Task: estimate the PBE result for orthorhombic HfTi2O6 (C222) (at a pressure of 4 GPa).
Answer: a-axis length 5.685 Å, lattice parameter b 10.12 Å, c lattice constant 6.409 Å, ρ 3.335 g/cm^3, mean distance to the closest neighbouring atom 1.813 Å and minimum first-shell distance around Ti 1.797 Å

Q: What does PBE give for Ga4PAsSb2 (Cm) (-3% biaxial strain in the (001) plane)?
A: The a-axis length is 13.43 Å, the lattice parameter b is 4.064 Å, the c lattice constant is 7.384 Å, the ρ is 5.240 g/cm^3, the mean distance to the closest neighbouring atom is 2.462 Å and the minimum first-shell distance around P is 2.363 Å.

Q: What does PBEsol give for a 2D sheet of sodium hexachloroniobate (remark: doubtful)?
A: The a-axis length is 6.495 Å, the lattice parameter b is 6.862 Å, the vertical distance between the top and bottom atoms is 9.275 Å, the minimum first-shell distance around Na is 2.799 Å and the longest Na–neighbour distance in the first coordination sphere is 2.925 Å.

Task: estimate the PBE result for hcp iridium (biaxial ε∥ = -3%, (0001) plane).
Answer: a-axis length 2.667 Å, c lattice constant 4.569 Å, ρ 22.69 g/cm^3, mean distance to the closest neighbouring atom 2.667 Å, minimum first-shell distance around Ir 2.667 Å and longest Ir–neighbour distance in the first coordination sphere 2.755 Å
Experimentally, unstrained Ir (cubic, Fm-3m) has a density of 22.5 g/cm³.

Task: estimate the PBEsol result for hexagonal BaSrMn2O6 (P-6m2) (ferromagnetic (0001) sheets with alternating magnetization).
Answer: a-axis length 5.562 Å, c lattice constant 4.726 Å, ρ 5.651 g/cm^3 and mean distance to the closest neighbouring atom 2.067 Å

Task: estimate the PBE result for orthorhombic BiNbSe4 (Cmmm).
Answer: a-axis length 9.383 Å, lattice parameter b 9.511 Å, c lattice constant 3.868 Å, ρ 5.943 g/cm^3 and mean distance to the closest neighbouring atom 2.634 Å

Task: estimate the PBE result for hexagonal NbCo2 (P6_422) (at a pressure of 4.5 GPa).
Answer: a-axis length 4.530 Å, c lattice constant 6.420 Å, ρ 9.203 g/cm^3 and mean distance to the closest neighbouring atom 2.506 Å

Task: estimate the r2SCAN result for Re2AgGa (P4/mmm).
Answer: a-axis length 2.990 Å, c lattice constant 6.687 Å, ρ 15.28 g/cm^3, mean distance to the closest neighbouring atom 2.635 Å, minimum first-shell distance around Ga 2.570 Å and longest Ga–neighbour distance in the first coordination sphere 2.570 Å

Q: What does PBE give for monoclinic silica (C2/c) (biaxial ε∥ = +1.6%, (010) plane)?
A: The a-axis length is 9.095 Å, the lattice parameter b is 5.033 Å, the c lattice constant is 9.122 Å, the ρ is 2.062 g/cm^3, the mean distance to the closest neighbouring atom is 1.633 Å and the minimum first-shell distance around O is 1.628 Å.
As measured, unstrained SiO2 (amorphous, fused quartz fiber) has a density of 2.2 g/cm³.

Q: What does PBE+D3(BJ) give for monoclinic ordered W0.25Mo0.75S2 (Cm) ([010] axis strained uniaxially by +2%)?
A: The a-axis length is 12.07 Å, the lattice parameter b is 3.216 Å, the c lattice constant is 10.87 Å, the ρ is 5.788 g/cm^3, the mean distance to the closest neighbouring atom is 2.395 Å and the minimum first-shell distance around W is 2.393 Å.

Q: What does r2SCAN+rVV10 give for monoclinic Sn2Ge2SSe3 (Pm) (at a pressure of 4.5 GPa)?
A: The a-axis length is 4.287 Å, the lattice parameter b is 3.872 Å, the c lattice constant is 10.77 Å, the ρ is 6.056 g/cm^3, the mean distance to the closest neighbouring atom is 2.565 Å and the minimum first-shell distance around Sn is 2.578 Å.

Q: What does PBE+U give for hexagonal CsSi3VO9 (P-6c2)?
A: The a-axis length is 6.910 Å and the c lattice constant is 9.709 Å.

Task: estimate the PBEsol result for TiVO4 (I-4m2).
Answer: a-axis length 3.743 Å, c lattice constant 9.363 Å, ρ 4.121 g/cm^3, mean distance to the closest neighbouring atom 1.909 Å, minimum first-shell distance around V 1.902 Å and longest V–neighbour distance in the first coordination sphere 1.926 Å

Task: estimate the PBEsol result for hexagonal ordered W0.5Mo0.5N (P6_3/mmc) ([1-100] axis strained uniaxially by +2%).
Answer: a-axis length 2.867 Å, c lattice constant 11.37 Å, ρ 12.80 g/cm^3, mean distance to the closest neighbouring atom 2.158 Å, minimum first-shell distance around W 2.196 Å and longest W–neighbour distance in the first coordination sphere 2.200 Å

Task: estimate the r2SCAN result for monoclinic SiGeP2O (P2_1).
Answer: a-axis length 5.971 Å, lattice parameter b 5.940 Å, c lattice constant 6.046 Å, ρ 3.096 g/cm^3, mean distance to the closest neighbouring atom 1.917 Å and β angle of the conventional unit cell 116.7 °

Task: estimate the PBEsol result for rhombohedral CdZnSn2O6 (R3).
Answer: a-axis length 5.409 Å, c lattice constant 14.39 Å, ρ 6.987 g/cm^3 and mean distance to the closest neighbouring atom 2.062 Å

Task: estimate the PBE result for Sc2TaNbSe6 (R3) (at 2 GPa).
Answer: a-axis length 6.255 Å, c lattice constant 19.36 Å, ρ 6.361 g/cm^3, mean distance to the closest neighbouring atom 2.641 Å, minimum first-shell distance around Sc 2.644 Å and longest Sc–neighbour distance in the first coordination sphere 2.669 Å

Task: estimate the PBE result for monoclinic Ti7NiSi8 (Cm) (at a pressure of 12 GPa).
Answer: a-axis length 9.727 Å, lattice parameter b 7.099 Å, c lattice constant 6.338 Å, ρ 4.693 g/cm^3, mean distance to the closest neighbouring atom 2.415 Å and minimum first-shell distance around Si 2.340 Å

Q: What does PBE give for tetragonal ZrCuSi2 (P4/nmm) (biaxial ε∥ = -3%, (001) plane)?
A: The a-axis length is 3.598 Å, the c lattice constant is 9.378 Å, the ρ is 5.769 g/cm^3, the mean distance to the closest neighbouring atom is 2.513 Å, the minimum first-shell distance around Zr is 2.710 Å and the longest Zr–neighbour distance in the first coordination sphere is 3.097 Å.

Task: estimate the PBEsol result for rhombohedral CaMn4O8 (R-3m) (biaxial ε∥ = -0.5%, (0001) plane).
Answer: a-axis length 5.582 Å, c lattice constant 16.71 Å, ρ 4.284 g/cm^3, mean distance to the closest neighbouring atom 1.942 Å, minimum first-shell distance around O 1.893 Å and longest O–neighbour distance in the first coordination sphere 1.930 Å

Q: What does PBEsol give for trigonal CuGaSSe (P3m1) ([0001] axis strained uniaxially by +0.75%)?
A: The a-axis length is 3.843 Å, the c lattice constant is 6.350 Å, the ρ is 4.995 g/cm^3, the mean distance to the closest neighbouring atom is 2.301 Å, the minimum first-shell distance around Se is 2.346 Å and the longest Se–neighbour distance in the first coordination sphere is 2.347 Å.

Q: What does PBEsol give for cubic palladium ditelluride (Pa-3)?
A: The a-axis length is 6.597 Å, the ρ is 8.365 g/cm^3, the mean distance to the closest neighbouring atom is 2.725 Å, the minimum first-shell distance around Te is 2.725 Å and the longest Te–neighbour distance in the first coordination sphere is 2.977 Å.
Measurements on PdTe2 (Cd(OH)2 (C6) type, P-3m1) find a density of 8.3 g/cm³ (single crystal, X-ray density).

Task: estimate the PBEsol result for Hf2ZrTiO8 (Pmm2).
Answer: a-axis length 3.519 Å, lattice parameter b 3.521 Å, c lattice constant 10.27 Å, ρ 8.145 g/cm^3 and mean distance to the closest neighbouring atom 2.021 Å

Task: estimate the PBE+U result for Sr3Re2FeO9 (P63mc).
Answer: a-axis length 5.720 Å and c lattice constant 13.87 Å